Simulation summary

| crystal | system | method | result |
|---|---|---|---|
| SiCl$_3$OCH(CH$_2$N(CH$_3$)$_2$)(CH$_3$) adsorbate on Ni–Si-terminated NiSi(111) | - | rev-vdW-DF2 | shortest N–Si bond length between adsorbate and surface 2.09 Å; C-C bond length of the adsorbed species 1.52 Å; maximum C-N bond length within the adsorbate 1.51 Å; C-O bond length of the adsorbed species 1.45 Å; O-Si bond length of the adsorbed species 1.62 Å; maximum Si-Cl bond length within the adsorbate 2.05 Å |
| pyridine adsorbed on bare CoSi2(111), ending in a Si-Co-Si trilayer | molecular adsorption, coverage 0.91 nm⁻² | rev-vdW-DF2 | shortest bond from adsorbate N to surface Si 1.94 Å |